First-principles data

Within RPBE//r2SCAN+rVV10, the reaction Zr* + 4 F* + 2 Hacac(g) → Zr vacancy + ZrF2(acac)2(g) + 2 HF(g) at a top Zr atom (originally bonded to 6 F; already out on the surface, 6.4 Å from its lattice site) on fluorinated m-ZrO2(-111), F areal density 18.0 × 10¹⁴ cm⁻² (1.33 nm² supercell with the surface rebuilt) (remark: r2SCAN+rVV10 missed its lab check on which materials etch; the last uptake includes an O atom's return to its site; the surface has many rebuilt forms, and lower ones may exist; the surface is metastable, as it has a lower form) is found to have a net reaction energy per atom removed of 1.21 eV.
Within rev-vdW-DF2//r2SCAN+rVV10, the reaction Sc* + 3 F* + 2 SiI4(g) → Sc vacancy + ScFI2(g) + 2 SiFI3(g) at a top Sc atom (originally bonded to 5 F) on five-coordinate site of ScF3(100) (simulation cell with a 1.62 nm² cross-section parallel to the surface) (remark: r2SCAN+rVV10 missed its lab check on which materials etch; includes a rearrangement of the surface; the vacancy's form may be peculiar to r2SCAN+rVV10) is found to have a net reaction energy per atom removed of 4.58 eV.
Within ωB97M-V//r2SCAN+rVV10, the reaction Zr* + 4 F* + SiI4(g) → ZrF3I(g) + SiFI3(g) at the added Zr atom (originally bonded to 6 F) on (100) surface of β-ZrF4 with one ZrF4 unit added (simulation cell with a 1.54 nm² cross-section parallel to the surface) (remark: r2SCAN+rVV10 missed its lab check on which materials etch) is found to have a net reaction energy per atom removed of 1.82 eV.
Within ωB97M-V//r2SCAN+rVV10, the reaction Hf* + 4 F* + 3 SiI4(g) → HfFI3(g) + 3 SiFI3(g) at the added Hf atom (originally bonded to 6 F) on HfF4(100) plus one HfF4 unit (simulation cell with a 1.52 nm² cross-section parallel to the surface) (remark: r2SCAN+rVV10 missed its lab check on which materials etch) is found to have a net reaction energy per atom removed of 1.45 eV.
The reaction Y* + 3 F* + 2 Ga(NMe2)3(g) → Y vacancy + YF(NMe2)2(g) + 2 GaF(NMe2)2(g) at a top Y atom (originally bonded to 3 O and 3 F) on Y2O3(111) (bixbyite, Ia-3, fluorinated surface, 3.1 F/nm²) (simulation cell with a 1.94 nm² cross-section parallel to the surface) was studied in r2SCAN+rVV10 (remark: this method missed its lab check on which materials etch), where its net reaction energy per atom removed equals 10.13 eV.
Within rev-vdW-DF2//r2SCAN+rVV10, the reaction Y* + 3 F* + 2 SiCl4(g) → YFCl2(g) + 2 SiFCl3(g) at the added Y atom (originally bonded to 6 F) on YF3(010) with one added YF3 unit (1.66 nm² cell) (remark: r2SCAN+rVV10 missed its lab check on which materials etch) is found to have a net reaction energy per atom removed of 2.21 eV.
The reaction Sn* + 4 F* + HI(g) → Sn vacancy + SnF3I(g) + HF(g) at a top Sn atom (originally bonded to 5 O and 1 F) on SnO2(110) (rutile, fluorinated, F coverage 9.3 nm⁻²) (simulation cell with a 1.29 nm² cross-section parallel to the surface) was studied in r2SCAN+rVV10 (remark: this method missed its lab check on which materials etch; sensitive to the slab's thickness), where its net reaction energy per atom removed equals 5.21 eV.
The reaction Ba* + 2 F* + 2 HI(g) → Ba vacancy + BaI2(g) + 2 HF(g) at a top Ba atom (originally bonded to 7 F) on BaF2(111) (simulation cell with a 1.48 nm² cross-section parallel to the surface) was studied in RPBE//r2SCAN+rVV10 (remark: r2SCAN+rVV10 missed its lab check on which materials etch), where its net reaction energy per atom removed equals 3.79 eV.
Within RPBE//r2SCAN+rVV10, the reaction Cu* + Cl* + 2 N2H4(g) → Cu vacancy + CuCl(N2H4)2(g) at a top Cu atom (originally bonded to 3 Cl) on CuCl(110) (simulation cell with a 1.60 nm² cross-section parallel to the surface) (remark: not checked against measurements; the whole slab distorted, so it may not be the real surface) is found to have a net reaction energy per atom removed of -0.19 eV.
Within RPBE//r2SCAN+rVV10, the reaction Hf* + 4 Cl* + 2 PF3(g) → Hf vacancy + HfCl4(PF3)2(g) at a top Hf atom (originally bonded to 4 O and 3 Cl) on HfO2(-111) (monoclinic, chlorinated surface, 9.2 Cl/nm²) (simulation cell with a 1.31 nm² cross-section parallel to the surface) (remark: not checked against measurements; includes the strain of a crowded layer; may include a rearrangement of the surface) is found to have a net reaction energy per atom removed of -2.10 eV.
The etch reaction LaF3(s) + 3 NH3(g) → La(NH2)3(g) + 3 HF(g) of bulk LaF3 (space group P-3c1) was studied in rev-vdW-DF2//r2SCAN+rVV10 (remark: only r2SCAN+rVV10 has a lab check's verdict), where its net reaction energy per atom removed equals 8.60 eV.
The reaction Hf* + 4 F* + 2 HI(g) → Hf vacancy + HfF2I2(g) + 2 HF(g) at a top Hf atom (originally bonded to 6 F) on amorphous HfOF2 model (simulation cell with a 1.39 nm² cross-section parallel to the surface) was studied in rev-vdW-DF2//r2SCAN+rVV10 (remark: r2SCAN+rVV10 missed its lab check on which materials etch; one site of one small amorphous model), where its net reaction energy per atom removed equals 2.98 eV.
The reaction Sn* + 4 F* + 4 CH3OH(g) → Sn vacancy + Sn(OCH3)4(g) + 4 HF(g) at a top Sn atom (originally bonded to 6 F) on SnF4(001) (simulation cell with a 1.65 nm² cross-section parallel to the surface) was studied in RPBE//r2SCAN+rVV10 (remark: r2SCAN+rVV10 missed its lab check on which materials etch), where its net reaction energy per atom removed equals 2.93 eV.
Within ωB97M-V//r2SCAN+rVV10, the reaction Al* + 3 F* + Zn(C2H5)2(g) → Al vacancy + AlF2(C2H5)(g) + ZnF(C2H5)(g) at a top Al atom (originally bonded to 5 F) on (11-20) surface of α-AlF3 (simulation cell with a 1.39 nm² cross-section parallel to the surface) (remark: r2SCAN+rVV10 missed its lab check on which materials etch) is found to have a net reaction energy per atom removed of 4.59 eV.
The reaction Ga* + 3 F* + 3 CF3COOH(g) → Ga vacancy + Ga(CF3COO)3(g) + 3 HF(g) at a top Ga atom (originally bonded to 3 F and 2 O) on surface-fluorinated β-Ga2O3(010), 11.6 F nm⁻² (simulation cell with a 1.37 nm² cross-section parallel to the surface) was studied in RPBE//r2SCAN+rVV10 (remark: r2SCAN+rVV10 missed its lab check on which materials etch; the surface is metastable, as it has a lower form), where its net reaction energy per atom removed equals 2.26 eV.
Within RPBE//r2SCAN+rVV10, the reaction Cd* + 2 F* + 2 Hacac(g) → Cd vacancy + Cd(acac)2(g) + 2 HF(g) at a top Cd atom (originally bonded to 7 F) on CdF2(111) (simulation cell with a 1.50 nm² cross-section parallel to the surface) (remark: r2SCAN+rVV10 missed its lab check on which materials etch) is found to have a net reaction energy per atom removed of 2.09 eV.
The etch reaction LiF(s) + THF(g) → LiF(THF)(g) of LiF in its bulk form (space group Fm-3m) was studied in HSE06-D3(BJ)//r2SCAN+rVV10 (remark: only r2SCAN+rVV10 has a lab check's verdict), where its net reaction energy per atom removed equals 2.22 eV.
Within rev-vdW-DF2//r2SCAN+rVV10, the reaction La* + 3 Cl* + 3 C2H6(g) → La vacancy + La(C2H5)3(g) + 3 HCl(g) at a top La atom (originally bonded to 8 Cl) on LaCl3(10-10) (1.96 nm² cell) (remark: r2SCAN+rVV10 missed its lab check on which materials etch) is found to have a net reaction energy per atom removed of 12.43 eV.
Within r2SCAN+rVV10, the reaction Mn* + 2 Cl* + 2 PF3(g) → Mn vacancy + MnCl2(PF3)2(g) at a top Mn atom (originally bonded to 5 Cl) on MnCl2(10-14) (simulation cell with a 1.58 nm² cross-section parallel to the surface) (remark: not checked against measurements) is found to have a net reaction energy per atom removed of 2.03 eV.
The reaction Fe* + 2 HCl(g) + pyridine(g) → FeCl2(py)(g) + H2(g) (py = pyridine) at the added Fe atom (originally bonded to 4 Fe) on Fe(110) slab with an adatom (simulation cell with a 1.44 nm² cross-section parallel to the surface) was studied in rev-vdW-DF2//r2SCAN+rVV10 (remark: not checked against measurements), where its net reaction energy per atom removed equals -1.17 eV.
Within RPBE//r2SCAN+rVV10, the etch reaction MgF2(s) + 2 Hdmae(g) → Mg(dmae)2(g) + 2 HF(g) (dmae = 2-dimethylaminoethoxide) of MgF2 in its bulk form (space group P42/mnm) (remark: only r2SCAN+rVV10 has a lab check's verdict) is found to have a net reaction energy per atom removed of 3.41 eV.
Within RPBE//r2SCAN+rVV10, the reaction Ga* + 3 F* + 2 Ga(NMe2)3(g) → 3 GaF(NMe2)2(g) at the added Ga atom (originally bonded to 6 F) on GaF3(01-12) with one added GaF3 unit (2.01 nm² cell) (remark: r2SCAN+rVV10 missed its lab check on which materials etch) is found to have a net reaction energy per atom removed of 0.10 eV.
The etch reaction NiF2(s) + 2 H(Me2amd)(g) → Ni(Me2amd)2(g) + 2 HF(g) (Me2amd = N,N'-dimethylacetamidinate) of NiF2 in its bulk form (space group P42/mnm) was studied in ωB97M-V//r2SCAN+rVV10 (remark: only r2SCAN+rVV10 has a lab check's verdict), where its net reaction energy per atom removed equals 2.93 eV.
Within ωB97M-V//r2SCAN+rVV10, the reaction Ca* + 2 HCl(g) + 2 pyridine(g) → Ca vacancy holding 2 H + CaCl2(py)2(g) (py = pyridine) at a top Ca atom (originally bonded to 5 O) on clean CaO(100) surface (simulation cell with a 1.37 nm² cross-section parallel to the surface) (remark: not checked against measurements) is found to have a net reaction energy per atom removed of -2.20 eV.
Within ωB97M-V//r2SCAN+rVV10, the etch reaction CuBr(s) + NH3(g) → CuBr(NH3)(g) of CuBr in its bulk form (space group F-43m) (remark: only r2SCAN+rVV10 has a lab check's verdict) is found to have a net reaction energy per atom removed of 0.58 eV.
Within ωB97M-V//r2SCAN+rVV10, the reaction Ca* + 2 F* + CO(g) → Ca vacancy + CaF2(CO)(g) at a top Ca atom (originally bonded to 7 F) on CaF2(111) (1.52 nm² cell) (remark: not checked against measurements) is found to have a net reaction energy per atom removed of 6.34 eV.
The reaction Zn* + 2 F* + HBr(g) → ZnFBr(g) + HF(g) at the added Zn atom (originally bonded to 5 F) on ZnF2(110) with one added ZnF2 unit (1.65 nm² cell) was studied in RPBE//r2SCAN+rVV10 (remark: r2SCAN+rVV10 missed its lab check on which materials etch), where its net reaction energy per atom removed equals -0.07 eV.
The reaction Cr* + 3 CH3COOH(g) → Cr vacancy holding 3 H + Cr(CH3COO)3(g) at a top Cr atom (originally bonded to 5 O) on clean Cr2O3(01-12) surface (simulation cell with a 1.32 nm² cross-section parallel to the surface) was studied in ωB97M-V//r2SCAN+rVV10 (remark: r2SCAN+rVV10 missed its lab check on which materials etch; the last uptake includes an O atom's return to its site), where its net reaction energy per atom removed equals -1.36 eV.